DFT (r2SCAN) gives CsCdPO$_{4}$ in P2$_{1}$, #4 a hole effective mass along the b axis of 1.9 m_0 and an effective hole mass along the crystallographic c axis of 35 m_0.
DFT (r2SCAN) gives Sc2ZrIr in Cmcm a calculated band gap including spin-orbit coupling of 0.00 eV.
r2SCAN+rVV10 predicts that Rb$_{2}$KUS$_{4}$ in P2/m, #10 has a volume per atom of 30 A^3/atom.
DFT (r2SCAN) gives ZrCu$_{2}$Ge$_{2}$ in I4/mmm, #139 an unscreened plasma energy of the conduction electrons of 4.29 eV, a lowest principal unscreened plasma frequency of 4.11 eV, a lowest plasmon energy ħω_pl of 16.95 eV, a plasmonic FOM (−Re ε/Im ε) at 633 nm of 0.09, an absorptance averaged over the solar spectrum in the opaque limit of 41 % and a fraction of daylight transmitted by a 10-nm-thick film of 22 %.
DFT (r2SCAN) gives Mn$_{2}$Hg$_{5}$ in P4/mbm, #127 an imaginary dielectric function ε$_{2}$ (interband only) at 0.5 eV of 113, an imaginary dielectric function ε$_{2}$ (interband only) at 0.75 eV of 60, an imaginary dielectric function ε$_{2}$ (interband only) at 1 eV of 50, an imaginary dielectric function ε$_{2}$ (interband only) at 1.25 eV of 43, an imaginary dielectric function ε$_{2}$ (interband only) at 1.5 eV of 34 and an imaginary dielectric function ε$_{2}$ (interband only) at 2 eV of 27.
r2SCAN+rVV10 gives CsSrCdBr5 in C2/c an energy offset between the first and second valence bands of 0.00 eV.
r2SCAN+rVV10 gives TaVS4 in P2/m a Bader partial charge averaged over Ta sites of 2.13 e, a Bader partial charge averaged over V sites of 1.54 e and a Bader partial charge averaged over S sites of -0.92 e.
DFT (r2SCAN) predicts that Pd$_{6}$PtGa$_{2}$ in Fmmm, #69 has a V$_{zz}$(Ga) of 2.16 ×10²¹ V/m², an EFG asymmetry parameter η at the Ga site of 0.71, an absolute value of the nuclear quadrupole coupling constant of gallium of 8.93 MHz and a position of the highest-frequency peak in the gallium NQR spectrum of 4.83 MHz.
DFT (r2SCAN) gives Mg$_{3}$Pd$_{2}$Al in Fd$\bar{3}$m, #227 a Bader partial charge averaged over Mg sites of 1.45 e, a Bader partial charge averaged over Pd sites of -2.86 e and a Bader partial charge averaged over Al sites of 1.36 e.
DFT (r2SCAN) predicts that YSc$_{2}$Al$_{6}$ in P6/mmm, #191 has a real part of the relative permittivity at 633 nm of 2.4 and an imaginary part of the dielectric function at 633 nm of 21.
DFT (r2SCAN) predicts that TiTaWIr in F$\bar{4}$3m, #216 has an unscreened plasma energy of the conduction electrons of 3.29 eV, a lowest plasmon energy ħω_pl of 16.21 eV, an absorptance averaged over the solar spectrum in the opaque limit of 38 %, a fraction of daylight transmitted by a 10-nm-thick film of 10 % and a mean imaginary part of the interband dielectric function from 800 to 2500 nm of 41.
DFT (r2SCAN) gives RhGa$_{2}$Al in Cmcm, #63 an unscreened plasma energy of the conduction electrons of 4.53 eV, a lowest principal unscreened plasma frequency of 3.75 eV, a lowest plasmon energy ħω_pl of 16.30 eV, an absorptance averaged over the solar spectrum in the opaque limit of 46 %, a fraction of daylight transmitted by a 10-nm-thick film of 19 % and a hyperbolic bandwidth of 0.00 eV.
r2SCAN+rVV10 gives LiPuSbS$_{4}$ in Imma, #74 a calculated energy gap of 0.2 eV.
r2SCAN+rVV10 shifted to the HSE06 gap predicts that Cs$_{2}$Hg$_{3}$I$_{8}$·H$_{2}$O in Cm, #8 has a refractive index along the b axis at 589 nm of 2.21, a refractive index at 589 nm in a direction 23° from the a axis of 2.25 and a refractive index at 41° from [001] at a wavelength of 589 nm of 2.38.
r2SCAN+U+rVV10 gives KAgVBr$_{6}$ in C2, #5 a hole effective mass along the b axis of 1.7 m_0 and a m*$_{h}$,a of 8.5 m_0.
r2SCAN with spin–orbit coupling gives RbLiThCl$_{6}$ in P$\bar{3}$1c, #163 a hole-band spin splitting of 0.00 meV, a valence-band spin-splitting constant of 0.00 eV Å, a spin-splitting energy ΔE (CB) of 0.00 meV and a spin-splitting coefficient α for conduction electrons of 0.00 eV Å.
DFT (r2SCAN) gives Ru5Al6 in Immm a d$_{NN}$(Ru–Al) of 2.53 Å.
DFT (r2SCAN) predicts that Hf$_{3}$Ni$_{2}$PtZn$_{3}$ in P$\bar{6}$2m, #189 has a color coordinate L* of 79, an a* (CIELAB colour) of -7, a yellowness (b*) of -1 and a chroma (C*$_{ab}$) of 7.
DFT (r2SCAN) gives V$_{2}$Ni$_{9}$Pd in P4/mmm, #123 a Bader partial charge averaged over V sites of 1.16 e, a Bader partial charge averaged over Ni sites of -0.21 e and a Bader partial charge averaged over Pd sites of -0.40 e.
r2SCAN+rVV10 gives Sc$_{4}$Bi$_{3}$Sb in P2/c, #13 an E$_{f}$ of -0.9 eV per atom.
DFT (r2SCAN) gives Y4AuPSe2 in P2/m an imaginary dielectric function ε$_{2}$ (interband only) at 0.5 eV of 47, an imaginary dielectric function ε$_{2}$ (interband only) at 0.75 eV of 35, an imaginary dielectric function ε$_{2}$ (interband only) at 1 eV of 18, an imaginary dielectric function ε$_{2}$ (interband only) at 1.25 eV of 10, an imaginary dielectric function ε$_{2}$ (interband only) at 1.5 eV of 8.0 and an imaginary dielectric function ε$_{2}$ (interband only) at 2 eV of 4.9.
r2SCAN+rVV10 shifted to the HSE06 gap gives C10H10N8Ni in P-1 a refractive index at 589 nm in a direction 39° from the a axis of 1.67, a refractive index n at 53° from [010] (λ = 589 nm) of 1.89 and a refractive index at 16° from [001] at a wavelength of 589 nm of 2.05.
DFT (r2SCAN) predicts that Hf$_{2}$TaNbC$_{4}$ in P2/m, #10 has a plasma frequency ω$_{p}$ of 5.98 eV, a root-mean-square Fermi velocity of 7.50 ×10⁵ m/s, a ρ$_{0λ}$ product of 10.6 ×10⁻¹⁶ Ω m², an ω$_{p}$,min of 5.87 eV, a maximum plasma energy ħω_p of 6.13 eV and a figure of merit ρλ along the optimal transport axis of 10.1 ×10⁻¹⁶ Ω m².
r2SCAN+rVV10 shifted to the HSE06 gap predicts that KSc(C$_{2}$O$_{4}$)$_{2}$·2H$_{2}$O in P6$_{2}$22, #180 has an ordinary index n$_{o}$ at 589 nm (E ⊥ c) of 1.57 and a refractive index for 589 nm light polarised parallel to the c-axis of 1.55.
DFT (r2SCAN) predicts that Ca$_{5}$LaIn$_{3}$ in P6$_{3}$/mcm, #193 has a per-atom electron population of the occupied In(5p) states of 3.3 and an E$_{F}$-referenced center of mass of the occupied In 5p partial DOS of -0.99 eV.
DFT (r2SCAN) gives ErMn2Si2 in I4/mmm an imaginary dielectric function ε$_{2}$ (interband only) at 0.5 eV of 31, an imaginary dielectric function ε$_{2}$ (interband only) at 0.75 eV of 31, an imaginary dielectric function ε$_{2}$ (interband only) at 1 eV of 28, an imaginary dielectric function ε$_{2}$ (interband only) at 1.25 eV of 23, an imaginary dielectric function ε$_{2}$ (interband only) at 1.5 eV of 23 and an imaginary dielectric function ε$_{2}$ (interband only) at 2 eV of 17.
DFT (r2SCAN) gives SrCa$_{2}$MgAg$_{4}$ in R$\bar{3}$m, #166 a V$_{zz}$(Sr) of -1.16 ×10²¹ V/m², an EFG asymmetry parameter η at the Sr site of 0.00, an absolute value of the nuclear quadrupole coupling constant of strontium of 8.55 MHz, a position of the highest-frequency peak in the strontium NQR spectrum of 1.42 MHz, a V$_{zz}$(Ca) of 2.15 ×10²¹ V/m² and an EFG asymmetry parameter η at the Ca site of 0.00.
DFT (r2SCAN) predicts that Ni$_{3}$SiS$_{4}$ in C2, #5 has an E$_{f}$ of -0.5 eV per atom.
hybrid DFT (HSE06) gives PdGeRuO$_{6}$ in P4$_{2}$nm, #102 a calculated direct gap E$_{g}$^dir of 1.83 eV.
r2SCAN+rVV10 predicts that NiMn$_{2}$Te$_{6}$ in P$\bar{3}$1m, #162 has a per-atom electron population of the occupied Te(5p) states of 4.3 and an E$_{F}$-referenced center of mass of the occupied Te 5p partial DOS of -3.14 eV.
DFT (r2SCAN) predicts that Cd2OS in Pnma has a d$_{NN}$(Cd–O) of 2.14 Å and a d$_{NN}$(Cd–S) of 2.55 Å.
r2SCAN+rVV10 gives Re2O4Cl5 in P1 a convex hull distance ΔE$_{hull}$ of 6 meV atom⁻¹, a cohesive energy of 4.34 eV per atom, a calculated density of 4.28 g/cm³ and a formation energy with SOC of -1.238 eV per atom.